Simulation summary

Task: estimate the HSE06 on r2SCAN geometries result for an In atom (bonded to 5 O; to 6 O without the defect; 2.37 Å from the defect) at an O vacancy (charge 0; the missing O was bonded to 1 In, 2 Ga and 1 Zn; nearest metals Ga at 1.5 Å, Ga at 1.7 Å, Zn at 2.2 Å, In at 2.4 Å and Ga at 3.5 Å) in amorphous InGaZnO4 (remark: such values missed their lab check, which had only other elements; a learned potential made the glass; the sign means little, as η is near 1).
Answer: quadrupole coupling C_Q of ¹¹⁵In -266 MHz